Simulation summary

ZrSiSe/monolayer InSe
functional: r2SCAN+rVV10 with HSE06 band edges
remark: this method failed a lab check: a barrier's change between two contacts, against spectra
electron injection barrier: 0.812 eV
hole injection barrier: 1.60 eV

NaI(110) deposited on Si(110), fit 2
functional: r2SCAN+rVV10
work of separation W_sep: 0.487 J/m2
shortest film–substrate distance: 2.66 angstrom
interface dipole potential step ΔV: -1.25 eV

cubic CdSe(110)/Zn2SnO4(010) [spinel (110)] heterojunction
functional: r2SCAN+rVV10 with HSE06 band edges
E_v(CdSe) - E_v(Zn2SnO4): 1.18 eV
E_c(CdSe) - E_c(Zn2SnO4): -0.242 eV

vertical Cu2WS4/MoSi2N4 heterostructure of monolayers
functional: r2SCAN+rVV10 with HSE06 band edges
E_c(Cu2WS4) - E_c(MoSi2N4): -0.314 eV

film of CuZn(110) on rhombohedral trifluoride-type AlF3(10−10)
functional: r2SCAN+rVV10
interface distance d_int: 2.57 angstrom

SrNb2O6(010)/GaP(110) heterojunction
functional: r2SCAN+rVV10 with HSE06 band edges
E_v(SrNb2O6) - E_v(GaP): -3.04 eV
E_c(SrNb2O6) - E_c(GaP): -0.743 eV

K3P(0001)/AlInN2(010) [wurtzite (10-10)] heterojunction, fit 2
functional: r2SCAN+rVV10 with HSE06 band edges
E_v(K3P) - E_v(AlInN2): 1.62 eV
E_c(K3P) - E_c(AlInN2): -0.0173 eV

Al(111)/CsICl2(0001), fit 4
functional: r2SCAN+rVV10 with HSE06 band edges
remark: this method failed a lab check: a barrier's change between two metals on one substrate
electron injection barrier: 1.58 eV
hole injection barrier: 1.63 eV

cubic NbN(100) deposited on SnO(001)
functional: r2SCAN+rVV10
shortest film–substrate distance: 3.04 angstrom
interface dipole potential step ΔV: -0.498 eV

Au(111) deposited on La2O2Se(01-11)
functional: r2SCAN+rVV10
shortest film–substrate distance: 2.53 angstrom
interface dipole potential step ΔV: 1.60 eV

cubic SrZrO3(110) deposited on RbBr(110)
functional: r2SCAN+rVV10
work of separation W_sep: 0.471 J/m2
shortest film–substrate distance: 2.77 angstrom
interface dipole potential step ΔV: 0.960 eV

vertical LaOBr/PtSTe heterostructure of monolayers
functional: r2SCAN+rVV10
binding energy between the layers: 11.5 meV Å⁻²
vertical distance between the layers: 3.70 angstrom
potential step due to the interface dipole: -0.0984 eV

HoRh(110) deposited on KBr(100)
functional: r2SCAN+rVV10
shortest film–substrate distance: 3.04 angstrom
interface dipole potential step ΔV: 1.57 eV

Ca3SnO(100) deposited on ZnWO4(010)
functional: r2SCAN+rVV10
work of separation W_sep: 1.25 J/m2
shortest film–substrate distance: 1.95 angstrom
interface dipole potential step ΔV: -2.04 eV

P63mc ZnS(0001)A [4H polytype] on P41212 TeO2(110)
functional: r2SCAN+rVV10 with HSE06 band edges
E_v(ZnS) - E_v(TeO2): -0.395 eV
E_c(ZnS) - E_c(TeO2): -1.08 eV

tetragonal MoO2(101)/GaP(110)
functional: r2SCAN+rVV10 with HSE06 band edges
remark: this method failed a lab check: a barrier's change between two metals on one substrate
electron injection barrier: 1.04 eV
hole injection barrier: 1.17 eV